DFT results

| Formula | Symmetry | Case | experiment | Method | Remark | Formation enthalpy [eV per atom] |
|---|---|---|---|---|---|---|
| Ga3ScO6 | R3 | - | - | PW91 | doubtful: it includes the strain energy of another functional's geometry | -2.26 |
| HfRuTiN$_3$ | P3m1 | - | - | MACE-MPA-0 (machine-learned potential) | - | -1.05 |
| Mg$_3$Ru$_2$ | P4$_1$32 | - | - | SevenNet-l3i5 (machine-learned potential) | - | -0.11 |
| BaSr2Ti3O9 | P-3m1 | - | - | DFT-PBEsol | - | -3.27 |
| Zn4AsI5 | I4/mmm | - | - | PBE+D3(BJ) | - | -0.39 |
| GeSi5N8 | I-4 | - | - | MACE-MPA-0 (machine-learned potential) | - | -0.87 |
| SbTaBi$_2$F$_2$ | P$\bar{6}$m2 | - | - | DFT (LDA) | doubtful: it includes the strain energy of another functional's geometry | -0.74 |
| Li$_2$AgH$_3$ | C2/m | - | - | BLYP | - | -0.23 |
| Au$_2$HgInSn | P$\bar{6}$m2 | - | - | MACE-MPA-0 (machine-learned potential) | - | -0.13 |
| MgHgZn$_2$O$_4$ | P3m1 | - | - | DFT-PBE | - | -1.39 |
| NiAs-type CuSn | P63/mmc | - | - | DFT-PBEsol | - | -0.07 |
| SnSSe | P2/m | - | - | DFT (LDA) | - | -0.42 |
| Co$_2$Ni$_2$GeSi$_3$ | Pm | - | - | AM05 | - | -0.55 |
| GST124 | I$\bar{4}$m2 | - | GeSb2Te4 (layered tetradymite-like, R-3m): formation enthalpy = -79.14 kJ/mol (298 K, silver-saturated, extrapolated from 455-505 K, EMF of galvanic cells) | rev-vdW-DF2 | doubtful: it includes the strain energy of another functional's geometry | -0.01 |
| W$_8$CoNiSi$_2$ | P422 | - | - | SevenNet-0 (machine-learned potential) | - | -0.17 |
| CaHgSb | P-62m | - | - | MACE-MPA-0 (machine-learned potential) | - | -0.57 |
| Mo3ReS6Se2 | P-6m2, hexagonal | - | - | PBE+D3(BJ) | - | -0.77 |
| Pb$_2$CGe | Cm | - | - | PET-MAD-S 1.6 (machine-learned potential) | - | 0.92 |
| LiMn$_2$Se$_4$ | Fd$\bar{3}$m | - | - | DFT-PBE | - | -0.62 |
| SrYFe$_4$O$_7$ | C2 | - | - | PBE+U | - | -2.22 |
| Ta$_2$S$_5$ | Pbam | - | - | RPBE | doubtful: it includes the strain energy of another functional's geometry | -0.63 |
| InCuO | C2/c | - | - | DFT (r2SCAN) | doubtful: it includes the strain energy of another functional's geometry | -0.54 |
| TaNbP2 | Imm2 | Imm2 order with 33% unlike pairs | - | optB88-vdW | doubtful: it includes the strain energy of another functional's geometry | -0.95 |
| SrBiSe$_2$F | - | atomically thin sheet | - | DFT (LDA) | doubtful: it includes the strain energy of another functional's geometry | -1.79 |